When one C atom captured by the N monovacancy in N3Ta4 in I4/mmm, #139 (energetically most favorable N site, C adjacent to 6 Ta) is calculated with r2SCAN meta-GGA (remark: not checked against measurements), the vacancy trapping energy of interstitial carbon neglecting zero-point energy (positive when trapping is favorable) is 0.64 eV and the binding energy Eb between the vacancy and the C interstitial (zero-point vibrations included, positive if binding is favourable) is 0.62 eV.

When C trapped at a vacancy in Ta in P42/mnm (the lowest of the inequivalent Ta sites, C next to 7 Ta, host Ta displaced off the lattice sites) is calculated with r2SCAN meta-GGA (remark: not checked against measurements; includes the vacancy's move to another kind of site), the vacancy trapping energy of interstitial carbon neglecting zero-point energy (positive when trapping is favorable) is 0.34 eV and the binding energy Eb between the vacancy and the C interstitial (zero-point vibrations included, positive if binding is favourable) is 0.34 eV.

When one C atom captured by the Mo monovacancy in MoN in Pnma, #62 (C coordinated to 1 N, host N in off-lattice positions) is calculated with r²SCAN+rVV10 on rescaled r²SCAN geometries (remark: not checked against measurements), the vacancy trapping energy of interstitial carbon neglecting zero-point energy (positive when trapping is favorable) is 0.85 eV and the C–vacancy binding energy (relative to interstitial C, positive for attraction, with r2SCAN ZPE correction) is 0.83 eV.

When one C atom captured by the V monovacancy in NV2 in P-31m, #162 (6-fold V-coordinated C, matrix N moved away from the lattice positions) is calculated with r²SCAN+rVV10 on rescaled r²SCAN geometries (remark: not checked against measurements; the lowest interstitial has a host atom off its site, which may take a high barrier to reach; in the undisturbed crystal it would dissolve less, bind to vacancies more strongly and perhaps move faster; a site further from the vacancy may bind it more), the vacancy trapping energy of interstitial carbon neglecting zero-point energy (positive when trapping is favorable) is -0.02 eV and the C–vacancy binding energy (relative to interstitial C, positive for attraction, with r2SCAN ZPE correction) is -0.02 eV.